At the r²SCAN level, GaN (hexagonal, P63mc) with 6.25% Hf occupancy on the Ga site (2.7×10²¹ cm⁻³) (neutral dopants in a periodic supercell, lattice constants fixed at the undoped r2SCAN values, 3m site symmetry) (remark: not checked against measurements) shows an interatomic distance from Hf averaged over its first nearest neighbors (1NN) of 2.021 Å, a shortest Hf nearest-neighbor distance of 2.019 Å, a longest first-neighbour distance around the hafnium atom of 2.027 Å, a displacement Δr of Hf relative to the host lattice site of 0.02 Å and an average first-shell distance around the replaced atom in the undoped lattice of 1.948 Å.